First-principles data

* B1 scandium nitride, neutral Sc vacancy (V_{Sc}), supercell of 32 atoms: LDA (VWN) DOS within ~0.4 eV of EF 0.263 states/eV per atom
* STi3 (Cmcm, #63): HSE12 theoretical energy gap 0.00 eV; vs experiment: STi3 (phase not stated): band gap 0 eV (metallic, no gap)
* SiSe2 (silicon diselenide) (P21/c, #14): HSE06+D3 theoretical largest spacing between adjacent energy levels near the Fermi level 3.449 eV, theoretical electronic gap between occupied and empty levels 3.449 eV; vs experiment: SiSe2 (phase not stated): band gap 2.4 eV
* Cs2Se4Sn2Sr (C2/m, #12), neutral Se vacancy (V_{Se}) (3-fold site), 27-atom host supercell, chemical potentials taken from the elemental phases: PBEsol formation enthalpy 2.32 eV
* Sc3NiZn2 (C2/m), Pt substituting for Ni, 1 in 4: PBEsol substitution energy E_sub -1.63 eV
* Cr4TaTi (F-43m, #216): HSEsol DOS within ~0.4 eV of EF 0.401 states/eV per atom
* Li2Ti6O13 (C2/m), Sn substituting for Ti (site 2 of 3), 1 in 12: r2SCAN lattice parameter along the a axis 15.42 Å, lattice parameter b 3.759 Å, cell length c 9.213 Å, average bond length at the dopant site (6 nearest neighbors) 2.064 Å, relative change in mean atomic volume 1.292 %
* Cu2Al3 (P-3m1), Ge substituting for Cu, 1 in 12: PBEsol DOS within ~0.4 eV of EF 0.284 states/eV per atom
* (001)-oriented CV2 surface (Pbcn, #60), 7.5-Å-thick slab: HSE06 theoretical energy gap 0.00 eV; vs experiment: bulk VC0.5 (alloy, orthorhombic, Pbcn): band gap 0 eV (a metal, no gap)
* TiO2 (titanium dioxide), thin (001)-oriented layer, ≈7 Å thick, Ti → Ta substitution at the outermost Ti sites: PBEsol EA 3.53 eV
* MoRu3Al2 (P4/mmm), (110) surface, 8.4 Å film: HISS theoretical energy gap 0.00 eV
* Hf2TaCo4Ge2Si2 (Imm2): PET-OMat-S (machine-learned potential) isotropic shear modulus μ (Hill approximation) 105.6 GPa, Young's modulus (Voigt–Reuss–Hill average) 265.5 GPa, maximum phonon frequency at Γ (simulation cell) 426.6 cm-1, alloy formation enthalpy from the Immm parent compounds Ta3Co4Ge2Si2 and Hf3Co4Ge2Si2 -15.45 meV/atom, νH 0.257, longitudinal sound velocity vl (polycrystalline) 5.543 km s⁻¹
* BaCuScTe3 (Cmcm, #63): r2SCAN directionally averaged hole effective mass (harmonic mean) 0.311 m_0
* (100)-oriented BaCo2Ga5 surface (Immm, #71), 6.1-Å-thick slab: r2SCAN+rVV10 WF 3.61 eV
* TiVS3 (P21/m), P substituting for S (4-fold site), 1 in 18: HSE06 DOS within ~0.4 eV of EF 0.407 states/eV per atom
* MgTiO3 (P-1), (100) surface, 10.0 Å film: HSE06 surface energy γ 0.81 J m⁻²
* KPtF6 (R-3m), Sr substituting for K, 12.5% Sr: r2SCAN DOS within ~0.4 eV of EF 0.889 states/eV per atom
* CaO2 (Immm): optB88-vdW average volume per atom 13.0 Å3/atom
* AgAl3Ga4 (P-1, #2): rVV10 DOS within ~0.4 eV of EF 0.395 states/eV per atom
* (001)-oriented CoCu3Sn6 surface (P21/c, #14), 4.6-Å-thick slab: r2SCAN DOS within ~0.2 eV of EF 0.588 states/eV per atom
* matlockite-type BaFI (P4/nmm), (100) surface, 4.6 Å film: BLYP (remark: doubtful: it includes the strain energy of another functional's geometry) surface energy γ 0.04 J m⁻²
* Rh5Sn (Cmmm): SevenNet-l3i5 (machine-learned potential) isotropic shear modulus μ (Hill approximation) 56.21 GPa, Young's modulus (Voigt–Reuss–Hill average) 155.5 GPa, νH 0.383, longitudinal sound velocity vl (polycrystalline) 5.069 km s⁻¹, S-wave velocity of the polycrystalline material 2.207 km s⁻¹, Debye characteristic temperature from elastic data 299.7 K
* AgTiZn6 (P4/mmm, #123), Zr incorporated on the Ti sublattice (Zr_{Ti}), 1-in-4 replacement: HSE06 substitution energy E_sub -0.39 eV
* Ir4Si4Ta3Zr (Pm, #6), neutral Ir vacancy (V_{Ir}) (site 3 of 4), supercell of 24 atoms: LDA DOS within ~0.4 eV of EF 0.453 states/eV per atom